otherwise clean GaN(10-10), reaction Cl* + H* → HCl(g) (recombinative desorption) at two top atoms that face each other across a trough (Ga-Cl and N-H), 1.32 nm² cell
functional: ωB97M-V//r²SCAN+rVV10
remark: not checked against measurements
reaction energy (to the separated products): 2.91 eV

amorphous Al2O3 with a surface OH density of 7.2 nm⁻², C atom (bonded to 2 H, N and C; one of 4 alike) of intact adsorbed Zr(NEtMe)4, coverage 0.45 × 10¹⁴ cm⁻²
functional: r²SCAN on r²SCAN+rVV10 geometries
remark: one small patch, and a learned potential made the glass; the surface is metastable, as it has a lower form; at best metastable, as a reacted form is lower; a bond of the surface opens
Bader charge of C (ground state): 0.33 e
Bader charge of C (with the core hole, counting its charge): -0.75 e
adsorbate's gain of Bader electrons with the core hole (which overstates the charge transfer): 0.10
range of the initial-state C 1s shifts over the like atoms (highest less lowest): 0.34 eV

TiSi2 (Cmcm), randomly placed interstitial O atoms, 6.1 per 100 lattice sites, begun on the site that a later DFT search found
functional: PBEsol
density: 4.07 g/cm³
volume change from the perfect crystal with as many sites (uncertain by 0.5 points or more): 4.4 %

C-type yttrium(III) oxide, N–N complex (N(O)–N(O)), +2 charge state, S = 1, near-C2 symmetry
functional: PBEsol on HSE06 geometries
remark: such values missed their lab check; not corrected for spin contamination; values under 150 MHz may be the supercell's
zero-field splitting D (spin-spin part only): 17131 MHz
size of the zero-field splitting E (spin-spin part only): 101 MHz

diamond-cubic Ge (Fd-3m), Al on Ge's site next to interstitial F, in its lowest form at each charge
functional: HSE06
lowest principal value of the elastic dipole (positive if it expands the crystal) (charge -2, Fermi level at the valence band top): 1.3 eV
middle principal value of the elastic dipole (positive if it expands the crystal) (charge -2, Fermi level at the valence band top): 7.0 eV
highest principal value of the elastic dipole (positive if it expands the crystal) (charge -2, Fermi level at the valence band top): 7.0 eV

amorphous In-Zn-O with In:Zn = 2:1, In atom (bonded to 6 O; 3.53 Å from the defect) at an O vacancy holding one H (charge +1; as H on metal; the missing O was bonded to 3 In and 1 Zn; nearest metals Zn at 2.0 Å, In at 2.1 Å, In at 2.2 Å, In at 2.8 Å and In at 3.5 Å)
functional: r2SCAN
remark: such values missed their lab check, which had only other elements; a learned potential made the glass
quadrupole coupling C_Q of ¹¹⁵In: -112 MHz
field-gradient asymmetry η: 0.61

vacuum-separated HfO2 (001) slab containing 3 cation planes and constructed from the non-centrosymmetric orthorhombic structure (space group Pca2_1), c as polar axis, positive polar surface functionalized with OH⁻ and negative one with H⁺, areal density 1 per 26 Å² each
functional: HSE06 on r²SCAN+rVV10 geometries
remark: not checked against measurements; the bare film is only metastable
energy change from the bare film (per pair of charges put on the faces, taking up H2O, negative if favorable): -3.299 eV

gas-phase dissociative electron attachment e⁻ + LaCl3(PMe3) → LaCl2(PMe3) + Cl⁻
functional: r²SCAN-D4//ωB97X-D3(BJ)
remark: not checked against measurements
thermochemical threshold energy at 0 K: 1.96 eV

O-adsorbed GaAs(110) (θ = 2.2 O/nm², initially adsorbate-free surface), A = 1.35 nm² per surface cell
functional: RPBE//r²SCAN+rVV10
remark: a rebuilt layer, which a real surface needn't reach; r2SCAN+rVV10 missed its lab check on level shifts
shift of the vacuum level from the unmodified surface (against the potential deep in the slab): -0.12 eV

amorphous In-Ga oxide (In:Ga = 1:1), Ga atom (bonded to 4 O at 1.85 to 1.89 Å), defect-free, quenched sample 7
functional: r²SCAN with semicore states
remark: such values missed their lab check; a learned potential made the glass
quadrupole coupling C_Q of ⁷¹Ga: -11.7 MHz

parallel-plate capacitor of wurtzite-type Al0.67Sc0.33N(0001) with both Pd(110) plates grounded, single-domain ordered-alloy slab with 8 cation planes, minority cations forming zigzag chains, fcc palladium strained to fit the slab, atomically abrupt interfaces
functional: r²SCAN+rVV10
remark: not checked against measurements; the electrode is strained by up to 5.6%; an electrode reconstructed
out-of-plane polarization in the film's middle as a share of the bulk's: 94 %

amorphous In-Ga-O with In:Ga = 3:1, In atom (bonded to 5 O; to 6 O without the defect; 2.72 Å from the defect) at interstitial H (charge -1; as a hydroxyl; nearest metals Ga at 2.3 Å, In at 2.7 Å, In at 2.8 Å, In at 2.9 Å and In at 3.1 Å)
functional: r2SCAN
remark: such values missed their lab check, which had only other elements; a learned potential made the glass; metals trap two of the electrons, and in HSE06 such forms are almost never as stable as charge +1; includes a lasting rearrangement of the glass
quadrupole coupling C_Q of ¹¹⁵In: 226 MHz
field-gradient asymmetry η: 0.66

amorphous SiCN:H dielectric whose H atomic fraction is 21% (represented by Si46N32C26H28), reaction Si-N + HCl → Si-Cl + H-N of one molecule with one Si-N bond, one bond of length 1.79 Å, chosen for low product energy, between the attacked Si (bound to 1 H and 3 N) and the departing N (bound to 3 Si, at 89° and 120° to the bond)
functional: transition-state theory on r²SCAN+rVV10
remark: not checked against measurements; the glass is a bond-switching model; this glass's gap and easiest reactions may be those of defects; may be several orders of magnitude too high; the highest of 2 saddles; no tunnelling or back reaction
log10 of the rate constant in s⁻¹ (once the molecule is beside the bond, 25 °C): -8.3
log10 of the rate per bond in s⁻¹ (in equilibrium with the gas at 1 bar, 25 °C): -8.3

the aqueous conversion of [Pb(CH2N5)(OH)(H2O)3] (square pyramidal, singlet, ligand bound by 1 ring N) to [Pb(CH2N5)(OH)(H2O)2] (seesaw, singlet, ligand bound by 1 ring N), balanced by liquid water; ligand, in any protonation state: 5-aminotetrazolate
functional: ωB97M-V/SMD//B3LYP-D4 with 12 explicit outer waters and a learned potential's vibrations
remark: not checked against measurements; unsure by about 10 kJ/mol
standard Gibbs energy change at 25 °C: 9.0 kJ/mol

the reaction Co(CO)3(NO)* → Co(CO)2(NO)* + CO* on Al/Co-terminated CoAl(110) precovered with 17.6 Co per nm², 0.91 nm² cell
functional: harmonic transition-state theory on RPBE//rev-vdW-DF2
remark: may include the slab's own magnetism; only an estimate, as no saddle converged; may be too fast, as any rise to the separated fragments isn't counted; further bonds break past the saddle
log10 of the reaction probability per collision from the gas (300 °C): -0.7

molybdenum (Mo) (Im-3m), decohesion at a (100) layer of interstitial hydrogen atoms, H areal density 5.03 nm⁻², i.e. 1 per 2 in-plane primitive cells, uncharged cell, interlayer spacing 1.58 Å at the cut
functional: r²SCAN+rVV10 on r²SCAN geometries
remark: not checked against measurements; r2SCAN probably overstates the clean faces' magnetism
relaxed work of separation (both faces together): 6.34 J/m²

HBr-adsorbed rutile SnO2(110) (surface density 0.8 HBr nm⁻², no preadsorbed species), A = 1.29 nm² per surface cell
functional: r²SCAN+rVV10
remark: sensitive to the slab's thickness
highest occupied level of the slab's upper half (relative to vacuum): -7.76 eV
lowest unoccupied level of the slab's upper half (relative to vacuum): -6.34 eV

non-crystalline In–Ga–Zn oxide with [In]:[Ga]:[Zn] = 2:3:1, O atom (bonded to 3 Ga; 3.43 Å from the defect) at an O vacancy holding two H (charge +2; as one H on metal and a hydroxyl; the missing O was bonded to 2 In and 2 Ga; nearest metals Ga at 1.9 Å, Ga at 2.4 Å, In at 2.5 Å, In at 3.0 Å and In at 3.4 Å)
functional: HSE06 on r²SCAN geometries
remark: such values missed their lab check; a learned potential made the glass
quadrupole coupling C_Q of ¹⁷O: 4.56 MHz

amorphous In-Ga-Zn oxide (In:Ga:Zn = 1:1:4), O atom (bonded to 1 Ga and 2 Zn at 1.84 to 2.01 Å), defect-free, quenched sample 5
functional: LAK on r²SCAN geometries
remark: such values missed their lab check; a learned potential made the glass
quadrupole coupling C_Q of ¹⁷O: 5.01 MHz

near-interface N vacancy with incorporated H in the Si3N4/Si(001) stack, 2.1 Å deep in a-Si3N4, measured from interface 1
functional: HISS
remark: one site in one model; one charge is only metastable; includes a wider rearrangement of the stack; the defect moves or rebonds away from this site; the same calculation in HSE06 missed its lab check
transition level above valence band of Si (+1/0): -2.38 eV
transition level above valence band of Si (0/-1): 2.72 eV

HZO (HfZrO4) (Pc), La–Ta complex (La(Zr)–Ta(Hf)), spin-1/2 center of approximate C1 symmetry in the +1 charge state, polar o-phase, Hf and Zr ordered on alternate (001) planes
functional: PBEsol on HSE06 geometries
remark: a lower, rearranged state exists
net spin on all the Hf atoms: 0.00 electrons
net spin on all the La atoms: 0.04 electrons
net spin on all the O atoms: 0.98 electrons
net spin on all the Ta atoms: 0.00 electrons
net spin on all the Zr atoms: -0.01 electrons

MoI2_ads → MoI_ads + I_ads on silicon-terminated Mo5Si3(110)
functional: r²SCAN+rVV10//rev-vdW-DF2
remark: this method puts whole depositions too far uphill
reaction energy (each species adsorbed separately): 0.64 eV

oxygen vacancy with 2 adjacent Hf replaced by 2 Al near the interface between amorphous HfO2 and amorphous SiO2, 1.2 Å deep in a-HfO2, measured from interface 1
functional: HSE06
remark: one site in one model; shallow levels aren't counted; a nearby site is lower; a lower state of another sort isn't counted; includes a wider rearrangement of the stack
stable charge with the Fermi level at the VBM of amorphous HfO2: 2 e
stable charge with the Fermi level at the CBM of amorphous HfO2: -2 e

nitrogen dangling bond with two Si neighbours and one Ga neighbour plus an added F atom, near the interface of Si3N4 grown on the polar faces of Al0.25Ga0.75N, 1.1 Å into amorphous Si3N4 from interface 1 (metal-polar Al0.25Ga0.75N(0001)/Si3N4)
functional: HISS
remark: one site in one model; the site was built around H, so may be tight; a lower structure may be missing; the passivant doesn't stay bonded at the defect; the defect moves or rebonds away from this site; not checked against measurements
passivation reaction energy (negative if exothermic) exchanging atoms with F2 molecules (Fermi level at mid-gap of Al0.25Ga0.75N): -0.54 eV
passivation reaction energy (negative if exothermic) from HF, releasing 1/2 H2 (Fermi level at mid-gap of Al0.25Ga0.75N): 2.50 eV